Computed values

Q: What does HSE06 on r2SCAN geometries give for an O atom (neighbours In at 2.08 Å (which has 5 O), In at 2.17 Å (5 O), In at 2.31 Å (6 O), In at 2.42 Å (6 O); 2.47 Å from the defect) at an O vacancy (charge +2; the missing O was bonded to 4 In; nearest metals In at 2.3 Å, In at 2.4 Å, In at 2.4 Å, In at 2.8 Å and In at 3.4 Å) in a-InGaZnO (In:Ga:Zn = 10:1:1) (remark: such values missed their lab check; a learned potential made the glass)?
A: The C_Q(¹⁷O) is 2.59 MHz and the quadrupolar asymmetry parameter ηQ is 0.36.

Task: estimate the rev-vdW-DF2//r2SCAN+rVV10 result for the reaction PhPO3H2 → C6H6O3P* + H* (by O-H scission; PhPO3H2 = phenylphosphonic acid) on clean (111) facet of Cu (0.88 nm² cell) (remark: not checked against measurements).
Answer: ΔE, separated reactants → adsorbed products -1.36 eV

Task: estimate the HSE06 on r2SCAN geometries result for a Ga atom (neighbours O at 1.85, 1.86, 1.88 and 1.91 Å; nearest metal Ga at 3.00 Å; 4.52 Å from the defect) at an O vacancy (charge +1; the missing O was bonded to 2 Ga and 1 Zn; nearest metals Ga at 1.6 Å, Ga at 1.8 Å, Zn at 2.0 Å, Zn at 3.1 Å and Ga at 3.7 Å) in a-InGaZnO4 at a low density of 5.24 g/cm³ (remark: not checked against measurements; a learned potential made the glass; this method's Ga and In couplings were 30 to 70% too small in two measured radicals; the isotropic part lacks core polarization; this form is never the stable one in HSE06).
Answer: A_iso(⁶⁹Ga) 48.9 MHz, ⁶⁹Ga principal hyperfine coupling (smallest in magnitude) 44.9 MHz, intermediate-magnitude principal value of the ⁶⁹Ga hyperfine tensor 45.3 MHz and ⁶⁹Ga hyperfine tensor eigenvalue of greatest magnitude 56.4 MHz

Q: What does scalar-relativistic ωB97M-V give for the magnesium–technetium neutral-atom pair in isolation (lowest electronic state found, relative to the separate atoms) (remark: not checked against measurements)?
A: The energy relative to the separated atoms at R = 1.8 Å is 3.432 eV, the energy relative to the separated atoms at R = 2 Å is 1.420 eV, the energy relative to the separated atoms at R = 2.2 Å is 0.592 eV and the energy relative to the separated atoms at R = 2.4 Å is 0.116 eV.